Simulation summary

| compound | symmetry | case | method | remark | result |
|---|---|---|---|---|---|
| Si-terminated bare CoSi2(111) surface (outermost trilayer Si-Co-Si) | - | Al atom (in AlCl2; bonded to 2 Cl, and to Co of the surface) of reacted AlMeCl2 (split into AlCl2 (on Co) and CH3 (on Si)), coverage 0.91 per nm² | RPBE ΔSCF on r2SCAN+rVV10 geometries | not checked against measurements; other products may be lower | core-level Al 2p3/2 binding-energy shift (relative to Al bonded to C and 2 Cl in gaseous AlMeCl2, after adding the adsorbate-free surface's work function) -2.78 eV |
| HNMe2 adsorbed on β-Si3N4(0001) with 6.0 Cl and 6.0 NH per nm² | - | coverage 0.67 per nm², intact | r2SCAN+rVV10 | not checked against measurements | ΔE_ads (negative means binding) -0.30 eV |
| a-InZnO (In:Zn = 1:1) | - | O atom (bonded to 3 In and 1 Zn; 2.92 Å from the defect) at an O vacancy holding two H (charge 0; as two H on metals; the missing O was bonded to 2 In and 2 Zn; nearest metals Zn at 2.0 Å, In at 2.1 Å, Zn at 2.5 Å, In at 2.7 Å and In at 3.4 Å) | r2SCAN | such values missed their lab check; a learned potential made the glass; the structure isn't a minimum in HSE06 | ¹⁷O QCC (C_Q) -2.51 MHz; quadrupolar asymmetry 0.62 |
| a-SiO2/β-Ga2O3(-201) | - | Si atom (bonded to 4 O at 1.60 to 1.74 Å; 2.9 Å from the defect's centre; 0.3 Å into the amorphous SiO2 from the interface) at an O vacancy (charge 0; 1.3 Å into the amorphous SiO2 from the interface) in a stack | PBEsol ΔSCF on HSE06 geometries | atoms' shifts narrowly missed their lab check; one small model of the interface; the frozen core made Si's shifts 12% too large in test molecules | Si 2p core-level shift relative to the same atom in the defect-free structure 0.15 eV; Si 2p ΔBE, initial-state part (with defect minus without, same atom) 0.25 eV; ΔEB^final(Si 2p), screening term only, vs. the same atom without the defect -0.10 eV |
| monoclinic hafnium oxide | - | Mg_{Hf}-Ti_{Hf} associate, charge -1, spin 1/2, about C1 symmetry, nucleus: Mg with 6 O at 2.09 to 2.28 Å, part of the defect, 2.16 Å from the atom with the most spin | HSE06 | this charge is never the stable one; the isotropic part lacks core polarization | ²⁵Mg isotropic hyperfine coupling constant 2.20 MHz; b(²⁵Mg) = (A∥ − a)/2 -0.26 MHz |
| strontium titanate | No. 221 | cleavage along the (110) plane, cubic perovskite structure, a cut that shares one atomic plane's atoms between the two sides, with O outermost on both sides | PBEsol on rescaled r2SCAN geometries | not checked against measurements; in r2SCAN the structure is unstable, or nearly so, even before it's strained; may depend on the slab's thickness | ideal work of separation to form two surfaces relaxed with (1×1) periodicity 2.32 J/m^2 |
| tantalum nitride | No. 187 | substrate-free layer, 1.3 nm thick, parallel to the (0001) plane, 9 atomic layers, both faces Ta-terminated, with 6.7 N atoms/nm² adsorbed in an ordered layer on the top face | RPBE on rescaled r2SCAN geometries | a slightly lower magnetic state may exist | Fermi-level DOS normalized per conductor atom 0.309 states/(eV atom) |
| amorphous In-Zn oxide (In:Zn = 1:5) | - | In atom (bonded to 5 O; 2.79 Å from the defect) at interstitial H (charge -1; as H on metal; nearest metals In at 1.8 Å, Zn at 2.7 Å, In at 2.8 Å, Zn at 2.9 Å and Zn at 2.9 Å) | HSE06 on r2SCAN geometries | such values missed their lab check, which had only other elements; a learned potential made the glass; usually not the lowest form at this charge; includes a lasting rearrangement of the glass | quadrupole coupling constant C_Q of ¹¹⁵In -163 MHz |
| amorphous In-Ga-Zn-O (In:Ga:Zn = 2:1:3) | - | In atom (bonded to 5 O; 2.92 Å from the defect) at interstitial H (charge -1; as a hydroxyl; nearest metals Zn at 2.5 Å, Ga at 2.7 Å, Zn at 2.7 Å, In at 2.9 Å and In at 2.9 Å) | r2SCAN | not checked against measurements; a learned potential made the glass; it may ionize in a larger cell; metals trap two of the electrons, and in HSE06 such forms are almost never as stable as charge +1; includes a lasting rearrangement of the glass; without the cell's charged background, about 0.2 eV higher per unit of positive charge; with the core hole its sign may differ | initial-state In 1s core-level shift (CLS) from the mean In binding energy in the defect-free film -0.30 eV; In 1s BE shift (initial state only, same atom, defective minus pristine) -0.06 eV |
| As on Se's site in free-standing monolayer 1T-HfSe2 | - | - | dielectric-dependent range-separated hybrid r2SCAN | a charge is only barely stable | favoured charge state q for EF in the middle of the gap -1 e; q_max (stable charge states) 2 e; lowest thermodynamically stable charge state -1 e |
| H/Si(100)-(2×1) with one H at each end of every dimer | - | reaction Si-H* + SiH3(NSi2H6) → Si-NSi2H6* + SiH4 (ligand's swap with surface hydrogen), 1.18 nm² cell | transition-state theory on r2SCAN+rVV10 | not checked against measurements | decadic logarithm of the rate of passage over the barrier (s⁻¹ per empty site) starting from gas at 1 Torr and 100 °C -18.6; decadic logarithm of the rate of passage over the barrier (s⁻¹ per empty site) starting from gas at 1 Torr and 200 °C -14.9; decadic logarithm of the rate of passage over the barrier (s⁻¹ per empty site) starting from gas at 1 Torr and 300 °C -12.5; decadic logarithm of the rate of passage over the barrier (s⁻¹ per empty site) starting from gas at 1 Torr and 400 °C -10.7; log10 of the rate constant (s⁻¹) for reaction from the adsorbed state at 100 °C -11.8; log10 of the rate constant (s⁻¹) for reaction from the adsorbed state at 200 °C -7.0 |
| SiO2 (nitrided) on SiC (4H polytype, (11-20) plane) | - | Si atom (bonded to 4 C at 1.88 to 1.94 Å; 3.4 Å from the defect's centre; 3.7 Å into the 4H-SiC from the interface) at interstitial H (charge +1; 3.3 Å into the 4H-SiC from the interface) in a stack | r2SCAN ΔSCF on HSE06 geometries | atoms' shifts narrowly missed their lab check; one small model of the interface; the frozen core made Si's shifts 12% too large in test molecules | Si 2p core-level shift relative to the mean binding energy inside defect-free 4H-SiC 0.65 eV |
| am-InGaZnO4 | - | H atom (neighbours Zn at 1.89 Å (which has 3 O), In at 2.12 Å (4 O), In at 2.16 Å (4 O), In at 2.17 Å (5 O); nearest O at 2.60 and 2.63 Å) at an O vacancy holding one H (charge 0; as H on metal; the missing O was bonded to 3 In and 1 Zn; nearest metals Zn at 1.8 Å, In at 1.9 Å, In at 2.3 Å, In at 2.3 Å and Ga at 3.5 Å) | HSE06 on r2SCAN geometries | a learned potential made the glass; it may ionize in a larger cell; this form is never the stable one in HSE06 | s-channel spin population in the atom's projector augmented-wave sphere 0.029 electrons |
| regular Ge-Ge bonding site near the interface of Ge(001) with GeO2 | - | 0.8 Å into the Ge from interface 2, at a site bonded to 3 Ge + 1 O | HSE06 | one site in one model; shallow levels aren't counted | stable charge state throughout the Ge band gap 0.00 e |
| C_O with added H near the a-HfO2/a-InGaZnO4 interface | - | 1.0 Å into the amorphous InGaZnO4 from interface 2 | HISS | one site in one model; the passivant doesn't stay bonded at the defect; includes a wider rearrangement of the stack; an unsure charge correction; not checked against measurements | binding energy of H relative to a free H atom (positive if bound), Fermi level at the CBM of amorphous InGaZnO4 2.87 eV |
| amorphous SiO2 surface model (OH coverage = 4.1 nm⁻²) | - | band of the bend of OH bonded to Hf and Si (one mode per cell) at the reacting site before the step O-H* + O-HfI3* → (O)2HfI2* + HI (earlier: HfI4 binds at O-H and loses I as HI), 1.5 nm² cell | rev-vdW-DF2 | not checked against measurements; one small patch, and a learned potential made the glass | surface-normal component of the infrared intensity per cell 34 km/mol |
| amorphous In-Ga-Zn-O (In:Ga:Zn = 5:1:3) | - | H atom (neighbours In at 1.85 Å (which has 4 O); nearest O at 2.59 and 2.70 Å) at an O vacancy with one H 2.3 Å away (charge 0; as H on metal; the missing O was bonded to 3 In and 1 Zn; the metals nearest to the vacant site are In at 1.9 Å, In at 2.0 Å, In at 2.7 Å, Zn at 2.7 Å and In at 3.4 Å) | LAK on r2SCAN geometries | a learned potential made the glass; the structure isn't a minimum in HSE06; this form is never the stable one in HSE06 | s-channel spin population in the atom's projector augmented-wave sphere 0.022 electrons |
| hydroxylated α-Al2O3(0001) (15.3 bridging OH nm⁻²) | - | reaction O-H* + (O)2SiCl2* → (O)3SiCl* + HCl (later ligand exchange; following O-H* + SiCl4 → O-SiCl3* + HCl and then O-H* + O-SiCl3* → (O)2SiCl2* + HCl; the grafted Si is bonded to two O of the surface), 1.37 nm² cell | r2SCAN+rVV10 | - | highest occupied level of the slab relative to the vacuum level before the reaction -6.55 eV; slab LUMO energy relative to vacuum before the reaction step -1.14 eV; vacuum-aligned highest occupied eigenvalue of the slab in the final state without any gas-phase product -6.23 eV; vacuum-aligned lowest empty level of the slab after reaction and purge of any gaseous product -0.86 eV |
| a-GaZnO (Ga:Zn = 1:5) | - | Zn atom (bonded to 4 O; 2.81 Å from the defect) at an O vacancy with one H 2.1 Å away (charge -1; as H on metal; the missing O was bonded to 1 Ga and 2 Zn; the metals nearest to the vacant site are Ga at 1.4 Å, Zn at 1.7 Å, Zn at 1.7 Å, Zn at 2.9 Å and Ga at 3.2 Å) | r2SCAN | such values missed their lab check; a learned potential made the glass; metals trap two of the electrons, and in HSE06 such forms are almost never as stable as charge +1 | ⁶⁷Zn quadrupolar coupling constant C_Q 26.9 MHz; quadrupolar asymmetry 0.48 |
| atomic O on the TiN(100) surface | - | 1.4 O atoms/nm², most stable site | rev-vdW-DF2 | this method missed its lab check on pure metals | energy change on adsorbing one oxygen atom from gaseous H2O, leaving H2 in the gas phase (negative if energy is released) -0.52 eV |
| amorphous In-Ga-Zn-O (In:Ga:Zn = 5:1:6) | - | O atom (bonded to 2 In and 2 Zn; 2.77 Å from the defect) at interstitial H (charge +1; as a hydroxyl; nearest metals In at 2.5 Å, In at 2.6 Å, In at 2.7 Å, Ga at 2.7 Å and Zn at 3.0 Å) | HSE06 on r2SCAN geometries | such values missed their lab check; a learned potential made the glass; the sign means little, as η is near 1 | ¹⁷O QCC (C_Q) -2.27 MHz |
| am-Ga2O3 | - | O atom (neighbours Ga at 1.87 Å (which has 4 O), Ga at 1.91 Å (4 O), Ga at 1.92 Å (3 O); 3.22 Å from the defect) at an O vacancy (charge 0; the missing O was bonded to 3 Ga; nearest metals Ga at 1.4 Å, Ga at 1.7 Å, Ga at 2.5 Å, Ga at 3.3 Å and Ga at 3.4 Å) | LAK on r2SCAN geometries | such values missed their lab check; a learned potential made the glass | ¹⁷O QCC (C_Q) 4.38 MHz; quadrupolar asymmetry 0.79 |
| rutile titanium dioxide | - | Mn_{Ti}, net spin 4 μB at charge -1 and 5 μB at charge -2 | HISS | depends on the cell's size; such values missed their lab check | vertical excitation energy from the defect level to the CBM, initial charge state -2 2.88 eV |
| IrO2 | P42/mnm | Cr on Ir's site, rich limits set by the pure elements or spontaneous vacancies, ignoring other compounds | PBEsol on r2SCAN geometries | not checked against measurements | heat of solution of bulk chromium at the Ir-rich limit -3.22 eV; heat of solution of bulk chromium at the O-rich limit -5.88 eV |
| clean Ir(111) | - | band of the bend of IrH bonded to 9 Ir (the higher in wavenumber of 2 such; one mode per cell) at the reacting site after the step Pt(MeCp)Me3 → C9H15Pt* + H* (Pt(MeCp)Me3 dissociates at a C-H bond of the ring's methyl), 1.0 nm² cell | r2SCAN+rVV10 | such values missed their lab check in r2SCAN+rVV10; the product may have lower forms | wave number (harmonic) 486 cm⁻¹; ω_harm (D in place of H) 345 cm⁻¹ |
| amorphous In-Ga-Zn-O (In:Ga:Zn = 1:4:1) | - | O atom (bonded to 3 Ga; 3.27 Å from the defect) at an O vacancy holding one H (charge +1; as H on metal; the missing O was bonded to 1 In, 1 Ga and 1 Zn; nearest metals Ga at 2.1 Å, Zn at 2.1 Å, In at 2.7 Å, Ga at 2.7 Å and Zn at 3.1 Å) | LAK on r2SCAN geometries | such values missed their lab check; a learned potential made the glass | ¹⁷O QCC (C_Q) 3.33 MHz |
| carbon | No. 227 | Li_{C}, charge -2, spin 1/2, about C3v symmetry, nucleus: C with 4 C at 1.53 to 1.55 Å, 2.4 Å from the atom with the most spin, mean of 3 alike | HSE06 | - | A_iso(¹³C) 27.9 MHz; dipolar ¹³C hyperfine coupling constant T (A∥ = a_iso + 2T) 4.18 MHz; N↑ − N↓ in the atom's Voronoi cell 0.031 electrons; net s-electron spin within the atom's projector augmented-wave sphere 0.004 electrons; p contribution to the site's PAW-sphere spin magnetisation 0.020 electrons |
| zirconium diboride | No. 191 | C_{i}, under 1 bar each of CH4 and H2, if no compound forms | r2SCAN | not checked against measurements | common logarithm of the equilibrium C-to-host atom ratio in solid solution at 100 °C -68.8; common logarithm of the equilibrium C-to-host atom ratio in solid solution at 400 °C -35.8; common logarithm of the equilibrium C-to-host atom ratio in solid solution at 800 °C -20.4 |
| the reaction C2H6* → C2H5* + H* on Mo/Si-terminated tetragonal MoSi2(110) | - | - | harmonic transition-state theory on rev-vdW-DF2 | this method missed its lab check on barriers | base-10 logarithm of the forward reaction rate constant in s⁻¹ at 200 °C 3.5; base-10 logarithm of the forward reaction rate constant in s⁻¹ at 300 °C 5.0; base-10 logarithm of the forward reaction rate constant in s⁻¹ at 400 °C 6.1; log10(k_rev/s⁻¹) at 300 °C, per site at unit coverages 8.8; log10 of the reaction probability per gas-surface collision at 300 °C -6.7 |
| the first intermediate in the aqueous oxidation of the Si-Si bond of Si(OH)-Si at a corner of a ten-atom cage cut from silicon and capped with H, as on a (111) face (a cluster model of silicon) by H2O2 with NH3 | - | 3 further explicit waters, etchant at 1 mol/L, its parts already together, multistep oxidation; at this point: adduct | ωB97M-V/SMD//B3LYP-D4 | - | Si-Si Wiberg bond order (bond to the leaving group) 0.88; IAO-derived charge of the silicon center 0.80 e; net atomic charge of the leaving Si from IAO population analysis 0.14 e |
| O dangling bond with one Si backbond near the interface of SiO2 on Si0.5Ge0.5(001) pseudomorphic to Si | - | 5.3 Å into the amorphous SiO2 from interface 1, total charge 0, reaction: O-H + H′2 → O-H′ + HH′ | r2SCAN | one path at one site in one model; the reactants have a lower arrangement; the same calculation in HSE06 missed its lab check | ΔE‡ (forward) 2.75 eV |
| wurtzite gallium nitride | - | P_{N}-Ga_{i} associate, net spin 0 μB at charge +3 and 1 μB at charge +2, in a metastable form at charge +2 | HSE06 + one-dimensional multiphonon theory | one charge is never the lowest (negative U); from an extrapolated curve; near or past the s-wave limit, so it only shows fast capture; depends on where the coupling is taken; such values missed their lab check badly, and real capture can be far faster | direct multiphonon electron capture cross-section at 300 K, charge state +3 6.3e-13 cm²; direct multiphonon electron capture cross-section at 150 K, charge state +3 8.7e-13 cm²; direct multiphonon electron capture cross-section at 450 K, charge state +3 6e-13 cm²; Cn (300 K, direct multiphonon capture, defect charge q = +3 before capture) 1.6e-05 cm³/s; Ea of the electron capture cross section around 300 K, defect initially in charge state +3 -0.01 eV |